Computed values

Calculations on Sr4Ni3C5 (space group C2/m) with r2SCAN meta-GGA yield a Re(ε) at 633 nm of 5.7 and an Im(ε) at 633 nm of 7.4.

Calculations on Mg2RhGe2 (space group P4/mbm) with r2SCAN meta-GGA yield a Re(ε) at 633 nm of 11 and an Im(ε) at 633 nm of 16.

With r2SCAN meta-GGA, we obtain for Mg5Au6 (space group Immm) a Re(ε) at 633 nm of -28 and an Im(ε) at 633 nm of 17.

With r2SCAN meta-GGA, we obtain for La2RuCu2 (space group C2/m) a Re(ε) at 633 nm of -0.08 and an Im(ε) at 633 nm of 23.

With r²SCAN+rVV10, we obtain for EuYb2SbBr3 (space group P4/mmm) a Re(ε) at 633 nm of 5.9 and an Im(ε) at 633 nm of 2.3.

With r²SCAN+U, we obtain for Ba2CaFeO6 (space group Fm-3m) a Re(ε) at 633 nm of 6.5 and an Im(ε) at 633 nm of 0.05.

Calculations on Mg2Au3 (space group Fdd2) with r2SCAN meta-GGA yield a Re(ε) at 633 nm of -16 and an Im(ε) at 633 nm of 21.

Calculations on Sc2Ru5InSi2 (space group P4/mbm) with r2SCAN meta-GGA yield a Re(ε) at 633 nm of 11 and an Im(ε) at 633 nm of 15.

Calculations on HfCu4ZnAl2 (space group R-3m) with r2SCAN meta-GGA yield a Re(ε) at 633 nm of -4.1 and an Im(ε) at 633 nm of 18.

Calculations on Y4CTe2S (space group P2/m) with r2SCAN meta-GGA yield a Re(ε) at 633 nm of 6.4 and an Im(ε) at 633 nm of 7.8.

Calculations on Ti2Ni3Zn (space group P4/mmm) with r2SCAN meta-GGA yield a Re(ε) at 633 nm of 5.5 and an Im(ε) at 633 nm of 14.

With r2SCAN meta-GGA, we obtain for In (space group R-3m) a Re(ε) at 633 nm of -44 and an Im(ε) at 633 nm of 13.

Calculations on NbCo (space group Pnma) with r2SCAN meta-GGA yield a Re(ε) at 633 nm of 4.8 and an Im(ε) at 633 nm of 38.

With r2SCAN meta-GGA, we obtain for ScNi2Zn (space group I4/mmm) a Re(ε) at 633 nm of -4.1 and an Im(ε) at 633 nm of 13.

Calculations on Zr3IrZn2 (space group P-3m1) with r2SCAN meta-GGA yield a Re(ε) at 633 nm of -2.3 and an Im(ε) at 633 nm of 22.

Calculations on NbV2 (space group Fd-3m) with r2SCAN meta-GGA yield a Re(ε) at 633 nm of 0.44 and an Im(ε) at 633 nm of 42.